{"formula": "1,2,4-triazole adsorbed on Si0.5Ge0.5(100)-(2×1), with one H on each dimer atom", "case": "not dissociated, surface concentration 0.82E14 cm-2", "xc": "ωB97M-V//r²SCAN+rVV10", "remark": "not checked against measurements; one random arrangement of the alloy", "adsorption energy, defined as E(adsorbate/surface) − E(surface) − E(free adsorbate) [eV]": -0.37}
{"formula": "H-H bond scission in adsorbed H2 to give 2 H* on Mo(110) precovered by 10.7 H nm⁻²", "case": "1.12 nm² of surface per periodic cell", "xc": "harmonic transition-state theory on optB88-vdW//rev-vdW-DF2", "remark": "the same calculation in rev-vdW-DF2 missed its lab check on clean surfaces' barriers", "base-10 logarithm of the per-site reverse rate constant in s⁻¹ at 300 °C and unit coverages": 4.3, "log10 of the probability of reaction per impinging gas molecule at 300 °C, provided the layer does not block it": -0.9}
{"formula": "PH2 on Si-terminated NiSi2(111)", "xc": "r²SCAN+rVV10//rev-vdW-DF2", "remark": "the same calculation in rev-vdW-DF2 missed its lab check", "formation energy relative to PH3(g) and H2(g) [eV]": -0.86}
{"formula": "clean C54-TiSi2(001) slab", "case": "C atom (bonded to H, 2 C and Co, and to Ti of the surface; C-C 1.45 Å, C-Co 2.00 Å, C-surface Ti 2.45 Å) of intact adsorbed CoCp2, surface concentration Γ = 0.64 nm⁻²", "xc": "r²SCAN ΔSCF on r²SCAN+rVV10 geometries", "remark": "not checked against measurements; the thin slab distorts; the surface is metastable, as it has a lower form; partly dissociated, with a bond stretched by over 18%", "shift in C 1s core ionisation energy (binding energy plus adsorbate-free surface work function) relative to carbon attached to 4 H in CH4 gas [eV]": -2.79, "initial-state C 1s CLS vs C bonded to 4 H in CH4(g), after adding Φ of the adsorbate-free surface [eV]": 0.99, "core-hole relaxation component of the carbon 1s binding energy shift relative to C bonded to 4 H in an isolated CH4 molecule, vacuum-aligned by adding the work function of the adsorbate-free slab [eV]": -3.78}
{"formula": "amorphous SiO2 of ordinary density, built by bond switching", "case": "reaction Si-O + HF → Si-F + H-O of one molecule with one Si-O bond, at one 1.64 Å bond picked for a low product, with the attacked Si bonded to 4 O, and the leaving O to 2 Si at an angle of 143° to the bond, in the product", "xc": "r²SCAN+rVV10", "remark": "the glass is a bond-switching model", "QTAIM charge of the attacked Si center [e]": 3.26, "net atomic charge of the leaving O from Bader analysis [e]": -1.49, "partial charge (Bader) on the molecule's F [e]": -0.85, "QTAIM charge of the transferred H atom [e]": 0.69}
{"formula": "dissociation of adsorbed CH3I into CH3* and I* on Si-terminated TaSi2(10-12)", "xc": "harmonic transition-state theory on RPBE//rev-vdW-DF2", "remark": "the surface itself rearranges", "base-10 logarithm of the per-site reverse rate constant in s⁻¹ at 300 °C and unit coverages": -3.7}
{"formula": "a-InGaZnO4", "case": "Zn atom (bonded to 4 O; 4.00 Å from the defect) at an O vacancy (charge 0; the missing O was bonded to 1 In, 1 Ga and 2 Zn; nearest metals In at 1.7 Å, Zn at 1.9 Å, Zn at 2.1 Å, Ga at 2.6 Å and In at 3.3 Å)", "xc": "r2SCAN meta-GGA", "remark": "such values missed their lab check; a learned potential made the glass", "⁶⁷Zn quadrupole coupling constant (C_Q) [MHz]": 16.1, "EFG asymmetry parameter η": 0.33}
{"formula": "gaseous Ti(MeCp)I3⁺", "case": "doublet, rearranged, cation of: triiodo(methylcyclopentadienyl)titanium", "xc": "ωB97X-D3(BJ)", "net atomic charge of titanium in the Hirshfeld scheme [e]": 0.26, "min. signed Hirshfeld charge on one I atom [e]": 0.04, "most positive iodine Hirshfeld atomic charge [e]": 0.16, "Hirshfeld spin population ρ_spin(Ti)": -0.01, "lowest Hirshfeld atomic spin density among the I atoms": 0.01, "maximum Hirshfeld Nα − Nβ on one I atom": 0.49}
{"formula": "a-In2O3", "case": "In atom (bonded to 6 O at 2.12 to 2.40 Å), quenched, defect-free, sample ID 4", "xc": "HSE06 on r²SCAN geometries", "remark": "such values missed their lab check, which had only other elements; a learned potential made the glass", "indium-115 quadrupolar coupling C_Q [MHz]": 288}
{"formula": "vapor-phase ligand metathesis of TaCl5 with SiH(CH3)3 giving TaHCl4 and SiCl(CH3)3", "xc": "ωB97M-V//ωB97X-D3(BJ)", "remark": "not checked against measurements", "ΔH of reaction at 298 K [kJ/mol]": 0.4, "ΔG of reaction at 100 °C and 1 bar [kJ/mol]": -4.8, "ΔG of reaction at 200 °C and 1 bar [kJ/mol]": -6.4, "ΔG of reaction at 300 °C and 1 bar [kJ/mol]": -8.1, "ΔG of reaction at 400 °C and 1 bar [kJ/mol]": -9.8}
{"formula": "S at the (11-21)[1-100] symmetric tilt grain boundary in hcp Ru", "case": "substituting for Ru 0.7 Å from the boundary plane, one solute atom per 0.84 nm²", "xc": "r2SCAN meta-GGA", "remark": "this method missed its lab check", "dopant or impurity segregation energy, bulk Ru substitutional site as zero (negative if trapped) [eV]": -1.40}
{"formula": "gas-phase reaction [ZnBr2]2 → 2 ZnBr2", "xc": "a collision-limit estimate on CCSD(T)//PBE0-D3(BJ)", "remark": "not checked against measurements", "common logarithm of an upper bound on the high-pressure-limit rate constant in s⁻¹ at 200 °C": 7.2, "common logarithm of an upper bound on the high-pressure-limit rate constant in s⁻¹ at 300 °C": 8.9, "common logarithm of an upper bound on the high-pressure-limit rate constant in s⁻¹ at 400 °C": 10.0}
{"formula": "amorphous Si3N4 with 4.3 NH2 and 4.3 NH per nm², carrying the product of N-H* + Ru(C6H6)(chd) → N-Ru(C6H6)(chd·H)*", "case": "reaction Ru(C6H6)(chd·H)* + H2 → RuH(C6H6)(chd·H)* + H* (with that H on an atom that held the fragment), cell footprint 1.16 nm²", "xc": "rev-vdW-DF2//r²SCAN+rVV10", "remark": "not checked against measurements; its edge-sharing tetrahedra may be unusually reactive; one patch of a glass that a learned potential made; the precursor's own reaction is doubtful; the slab has a lower form", "ΔE_rxn (separated reactants → adsorbed products) [eV]": -0.38}
{"formula": "cubic W", "sg": "Im-3m", "case": "hydrogen interstitial, most favorable position, H 4-fold coordinated by W, with respect to H in gaseous H2", "xc": "PBEsol on rescaled r²SCAN geometries", "energy of solution ΔE_sol (ZPE not included) [eV]": 0.80, "solution energy with zero-point vibrational energy (ZPVE) evaluated at the r2SCAN level [eV]": 0.93}
{"formula": "Tl at the Σ9 symmetric tilt grain boundary with [1-10] tilt axis and (221) habit plane in fcc Au", "case": "one solute per 0.77 nm² of boundary area", "xc": "r2SCAN meta-GGA", "remark": "only its sign was checked against measurements", "Rice-Wang change in cleavage work per impurity atom (negative when embrittling), impurity at its minimum-energy site on either cleaved surface [eV]": -0.89, "work of separation with solute minus that without, per area (solute at the most stable site of either fracture surface) [J/m2]": -0.19}
{"formula": "Zn-doped polar orthorhombic Hf0.5Zr0.5O2 (Pca2₁) with Zn on 3.12% of cation sites and charge-compensating vacancies on 1.56% of O sites", "case": "relaxed lattice parameters and positions (zero stress), one Zr16Hf15ZnO63 SQS, no configurational averaging", "xc": "GGA-PBEsol", "remark": "not checked against measurements", "a-axis length [Å]": 5.236, "unit-cell parameter b [Å]": 5.033, "c [Å]": 5.069}